Computed values

| Crystal | System | Functional | Remark | Difference in gas-referenced transition-state energy between the covered and clean surfaces (covered − clean) [eV] |
|---|---|---|---|---|
| reaction MoH2Cp2* → MoHCp2* + H* on Mo(110) precovered with 4.6 NH per nm² | 1.75 nm² cell | RPBE//rev-vdW-DF2 | the clean surface's value is doubtful | 0.76 |
| reaction Rh(C2H4)2(Cp)* → Rh(cyclo[CCHCHCHCH])(C2H4)2* + H* on Rh(211) precovered with 15.7 H per nm² | 1.78 nm² cell | optB88-vdW//rev-vdW-DF2 | the same calculation in rev-vdW-DF2 missed its lab check on clean surfaces' barriers; the clean surface was searched harder than the layer; it binds differently on the clean surface; the clean surface's value is doubtful | 1.97 |
| reaction RuCp2* → Ru(cyclo[CCHCHCHCH])(Cp)* + H* on Ru(0001) precovered with 5.0 O per nm² | 1.59 nm² cell | RPBE//rev-vdW-DF2 | - | 0.28 |
| decomposition of adsorbed IrF to Ir and F adatoms on Ir(211) precovered with 11.0 × 10¹⁴ O atoms/cm² | 1.09 nm² cell | rev-vdW-DF2 | this method missed its lab check on clean surfaces' barriers; the barrier may be too high, as the path starts above the reactants' lowest state; the layer rearranges into a higher form than its reference, and a lower one may exist; the search may have missed a lower arrangement of the layer | 1.61 |